| Compound | Space group | System | Method | ΔE_ads of undissociated NH3 at the RPBE level [eV] |
|---|---|---|---|---|
| (112)-oriented tetragonal La2ZnSnBi3 surface | P-4m2, no. 115 | - | RPBE | -0.72 |
| MgTi3Co4 | R-3m | (0001) surface | RPBE | -0.58 |
| (100)-oriented CsCl-type ZrZn surface | - | - | RPBE | -0.94 |
| (100)-oriented orthorhombic TmCoC2 surface | Amm2, no. 38 | - | RPBE | -0.89 |
| (100)-oriented orthorhombic NdCo2Ga3 surface | Cmcm, no. 63 | - | RPBE | -0.62 |
| SrZnIn3 | I4mm | (101) surface | RPBE | -0.54 |
| (001)-oriented tetragonal Hf4ZrN5 surface | I4/m, no. 87 | - | RPBE | -0.61 |
| L11 NiCu | R-3m | (01-12) surface | RPBE | -0.40 |
| (001)-oriented tetragonal TiV2N surface | P4/nmm, no. 129 | - | RPBE | -0.35 |
| (0001)-oriented hexagonal CrTa3Se6 surface | P6_322, no. 182 | - | RPBE | -1.00 |
| Ba4ZnO | Cmcm | (100) surface | RPBE | -0.41 |
| (11-21)-oriented C40 NbSi2 surface | P6_222, no. 180 | - | RPBE | -0.98 |
| (110)-oriented cubic Ni2TaGa surface | Fm-3m, no. 225 | - | RPBE | -1.10 |
| (021)-oriented orthorhombic LaGe surface | Cmcm, no. 63 | - | RPBE | -0.54 |